Calculated properties

| compound | symmetry | system | theory | remark | result |
|---|---|---|---|---|---|
| HfZr2N3 | P-3m1 | uniaxially strained by +0.5% along [11-20] | PBE | - | calculated bandgap 0.00 eV |
| MnCo | R-3m | - | MEAM (force field) | - | cell volume per atom 11.5 Å³/atom |
| GeSi2O6 | C222 | (001) plane strained biaxially by -1% | HSE06@PBE | - | calculated minimum direct energy gap 6.606 eV |
| Ba2ZrTiO6 | P4mm | (001) biaxial strain, ε_∥ = +2%, ε_⊥ = 0 | PBE | - | E_strained − E_unstrained 11.67 meV/atom; average in-plane stress (tensile positive) 6.429 GPa |
| GaAlO3 | R3c | (0001) biaxial strain, ε_∥ = +1.5%, ε_⊥ = 0 | PBEsol | - | mean nearest-neighbour distance 1.907 angstrom; shortest bond length from O to its first coordination sphere 1.900 angstrom; distance from oxygen to the furthest atom in its first coordination sphere 2.113 angstrom |
| ZrTi2O6 | C2 | (100) plane strained biaxially by +0.75% | LDA | doubtful | hole effective mass (harmonic mean over directions) 1.712 mₑ |
| TaWCo6 | P-6m2 | (11-20) plane strained biaxially by +0.75% | EAM (force field) | - | cell volume per atom 12.2 Å³/atom |
| ordered Sn0.125Ge0.125Si0.75 | P-42m | under 1 GPa | PBE | - | lowest zone-center optical phonon frequency (negative if imaginary) 77.88 cm-1 |